DFT results

With EAM (force field), we obtain for Mg5Zr4 [I4/mmm] (-1% biaxial strain in the (110) plane) a volume of 21.8 Å³/atom.
Calculations on Ca4Cu8SnGeAs6 [I-42m] with PET-OMAD-S (machine-learned potential) (remark: without LO-TO splitting) yield a highest zone-center phonon frequency of 253 cm-1.
Calculations on CsSrCO3F [P-6m2] (-3% biaxial strain in the (11-20) plane) with DFT-PBEsol (remark: doubtful) yield a hole mass (harmonic mean over directions) of 1.993 m_e.
Calculations on TaTiGe [No. 129] (in the unit cell of HfTaGe) with DFT (LDA) yield a computed band gap of 0.00 eV.
Calculations on Gd3S2F4 [No. 139] (+1.5% strain applied along the [001] axis) with HSEsol yield a net magnetic moment of 2.34 μB/atom.
With SCAN, we obtain for CrSbO4 [Cmmm] a formation energy of -2.05 eV/atom.
Calculations on SrSn2Se3 [Immm] (+2.4% uniaxial strain along [010], other dimensions held) with DFT-HSE06 yield a computed smallest direct gap of 1.227 eV, an energy relative to the unstrained cell of 5.242 meV/atom and a uniaxial stress, positive in tension of 2.510 GPa.
With DFT (LDA), we obtain for Mo2ReSe4Te2 [No. 156] (remark: doubtful) a largest spin moment on one atom of 0.001 μB.
Calculations on Ni4CoY2Si3 [No. 115] with PET-OMat-S (machine-learned potential) yield a formation energy of -0.69 eV/atom.
With DFT (LDA), we obtain for Pb2TeSe6 [No. 12] a density of states within about 0.2 eV of the Fermi level of 0.277 states/eV per atom.
Calculations on Pt3Cr [No. 194] (AFM ↑↓↑↓) with DFT-r2SCAN (remark: doubtful) yield an energy relative to the parallel start of -25.84 meV per Cr atom.
With DFT-HSE06, we obtain for silicon-II a computed band gap of 0.00 eV. In the lab, Si (phase not stated) shows a band gap of 1.12 eV (near room temperature).